{"formula": "H_i near the interface of Si₀.₅Ge₀.₅ pseudomorphically grown on Si(001)", "case": "d = 6.8 Å into Si from interface 1, 2-fold Si coordination for q = +1, 1-fold for q = -1", "xc": "r2SCAN meta-GGA", "remark": "one site in one model; shallow levels aren't counted", "stable charge state q at EF = EV (Si₀.₅Ge₀.₅) [e]": 1, "equilibrium charge state with EF at the conduction band edge of Si₀.₅Ge₀.₅ [e]": -1}